DFT results

Compound & Space group & Method & Remark & Excess enthalpy over a mechanical mixture of I4/mmm SrMn₂Ge₂ and I4/mmm SrMn₂Si₂ [meV per atom] \\
\hline
Sr₂Mn₄SiGe₃ & Amm2, orthorhombic & optB86b-vdW & doubtful: it includes the strain energy of another functional's geometry & 0.717 \\